{"compound": "Hf7Ge2N10", "space_group": "P-3m1", "method": "r2SCAN", "ΔE_f [eV/atom]": -1.44}
{"compound": "TaW2As3", "space_group": "P-6m2", "method": "r2SCAN+rVV10", "calculated density [g/cm^3]": 13.05, "formation energy with respect to competing phases [meV/atom]": 169, "energy of cohesion [eV/atom]": 5.86, "Fermi-level density of states [per eV per atom]": 0.50}
{"compound": "MgRhIrS4", "space_group": "Imma", "system": "temperature: 300, mass of: Rh, mass: 192.2", "method": "Boltzmann equation in PET-MAD, on a structure that the potential relaxed and DFT didn't, with Rh's mass set to 192.2", "relative coherence contribution to the lattice thermal conductivity at 300 K (BTE, machine-learned potential, mass of one element modified) [%]": 0.83, "four-phonon scattering fraction for heat-carrying phonons at 300 K (BTE, MLIP, one element's mass changed) [%]": 2.3, "phonon MFP at 50% κ_L accumulation at 300 K from the MLIP-based BTE with the atomic mass of one element modified [nm]": 191.8, "lattice thermal conductivity along the a axis at 300 K from the Boltzmann transport equation using a machine learning interatomic potential, with the mass of one element altered [W m⁻¹ K⁻¹]": 19.24, "MLIP-based phonon thermal conductivity in the b direction at 300 K from Boltzmann transport theory with one element's mass artificially altered [W m⁻¹ K⁻¹]": 18.50, "phonon thermal conductivity in the c direction at 300 K from the Boltzmann transport equation using a machine-learned interatomic potential, with one element's mass altered [W m⁻¹ K⁻¹]": 18.04}
{"compound": "NaTl-type LiZn", "space_group": "Fd-3m", "system": "spin-orbit: if heavy", "method": "r2SCAN", "ω_log [meV]": 16.8, "intrinsic London penetration depth from r²SCAN, with any correction for spin-orbit coupling [nm]": 29, "ξ_clean (r²SCAN, incl. spin-orbit coupling correction, if any) [nm]": 1792, "electron–phonon coupling constant times mean square phonon energy (r2SCAN, including any spin–orbit correction) [meV²]": 258}
{"compound": "Sc2S3", "space_group": "Fddd", "method": "r2SCAN+rVV10", "calculated density [g/cm^3]": 2.94, "formation energy with respect to competing phases [meV/atom]": -112, "energy of cohesion [eV/atom]": 5.75, "measured": "density = 2.91 g/cm³ (orthorhombic, 298 K), cohesive energy = 5.71 eV per atom (heats of formation)"}
{"compound": "YScN2", "space_group": "R-3m", "method": "HSE06", "theoretical band gap [eV]": 0.95}
{"compound": "MoReN", "space_group": "P6_3mc", "method": "PBEsol", "volume [Å^3/atom]": 11.5}
{"compound": "ScAlO3", "space_group": "R3m", "method": "DD-r2SCANH", "theoretical band gap [eV]": 7.21}
{"compound": "ordered SbAsTe2.5S0.5", "space_group": "R3m", "method": "HSE06", "theoretical band gap [eV]": 0.50}
{"compound": "NaAgGaAlO4", "space_group": "P3m1", "method": "r2SCAN+rVV10", "modulus of rigidity [GPa]": 60, "elastic modulus (E) [GPa]": 160}
{"compound": "Co5Ge3", "space_group": "P-62m", "method": "r2SCAN", "volume [Å^3/atom]": 12.4}
{"compound": "Ag2MgSiTe4", "space_group": "Pnma", "method": "r2SCAN", "net magnetization [μB per atom]": 0.00}
{"compound": "NbTeI3", "space_group": "P2/c", "system": "temperature: 300", "method": "derived from AMSET without the carriers' screening of phonons (r2SCAN's bands fitted to HSE06's, with spin-orbit coupling), and from the phonons' Boltzmann equation (r2SCAN+rVV10)", "maximum n-type thermoelectric figure of merit at 600 K (κ_L scaled from 300 K)": 0.38}
{"compound": "LuBiCl6", "space_group": "R-3", "method": "HSE06", "theoretical band gap [eV]": 4.63}
{"compound": "ThAl4C4", "space_group": "I4/m", "system": "temperature: 900, bands: hse06, carriers: electrons, doping: 19", "method": "AMSET without the carriers' screening of phonons (r2SCAN's bands fitted to HSE06's, with spin-orbit coupling)", "electron mobility at 900 K (AMSET) [cm²/Vs]": 8, "AMSET-calculated n-type mobility at 900 K along the axis with the second-highest mobility [cm²/Vs]": 5, "polar optical phonon (POP) fraction of intrinsic electron scattering at 900 K [%]": 98, "1/τ_POP (electrons, pure crystal, 900 K) [per ps]": 363.5, "electron mobility at n = 10¹⁹ cm⁻³ and 900 K (AMSET) [cm²/Vs]": 8, "AMSET n-type conductivity at 900 K for n = 10¹⁹ cm⁻³ [S/cm]": 43}
{"compound": "MgP4Te", "space_group": "Pmn2_1", "method": "r2SCAN+rVV10", "ΔE_f [eV/atom]": -0.28}
{"compound": "CaDyTiNbO4N2", "space_group": "Pc", "method": "HSE06", "remark": "4f levels left out", "theoretical band gap [eV]": 2.83}
{"compound": "MgGaAsS", "space_group": "R3m", "method": "r2SCAN", "K_0 [GPa]": 64}
{"compound": "ZrCuSiAs-type LaZnAsO", "space_group": "P4/nmm", "system": "temperature: 300", "method": "r2SCAN", "κ_L along c at 300 K (r2SCAN-BTE) [W m⁻¹ K⁻¹]": 3.06}
{"compound": "Ca8Mg2NiPt", "space_group": "Imm2", "system": "wavelength: 633, thickness: 10", "method": "r2SCAN, for the best-conducting or the mean polarisation", "lowest plasmon resonance energy (max-conductivity or avg. polarization) [eV]": 9.72}
{"compound": "CoGa2", "space_group": "P4/mmm", "method": "r2SCAN", "net magnetization [μB per atom]": 0.02}
{"compound": "LiC8", "space_group": "P6/mmm", "method": "r2SCAN", "calculated density [g/cm^3]": 2.18, "formation energy with respect to competing phases [meV/atom]": 4, "energy of cohesion [eV/atom]": 6.96, "Fermi-level density of states [per eV per atom]": 0.15}
{"compound": "RbBePO4", "space_group": "Pna2_1", "method": "r2SCAN", "remark": "without LO-TO splitting", "highest optical phonon frequency at Γ [cm-1]": 1204}
{"compound": "Li2Pd3", "space_group": "P6_3/mmc", "system": "spin-orbit: if heavy", "method": "phonons alone in r2SCAN, at 300 K", "resistivity due to phonon scattering at 300 K, calculated with the r2SCAN functional and any correction for spin-orbit interaction [uOhm cm]": 5.19, "r2SCAN electron mean free path at 300 K, including any spin-orbit correction [nm]": 21.0}